Simulation summary

According to r²SCAN, Tm3Fe2Ge3 in Cmcm has a volume of 18.8 Å3/atom. At the r²SCAN level, Fe3Ni13 in P-6m2 shows a volume of 10.7 Å3/atom. At the r²SCAN level, CaMgPt in Pnma shows a volume of 21.6 Å3/atom. At the r²SCAN level, PrPt in Cmcm shows a volume of 24.6 Å3/atom. At the r²SCAN level, Mg2Pt2Ga in C2/c shows a volume of 17.5 Å3/atom. At the r²SCAN+rVV10 level, HgPd2Te3 in P-3m1 shows a volume of 24.5 Å3/atom. At the r²SCAN level, SiS in Cmcm shows a volume of 23.3 Å3/atom. According to r²SCAN, Ag2ZnSiSe2S2 in C2 has a volume of 22.3 Å3/atom.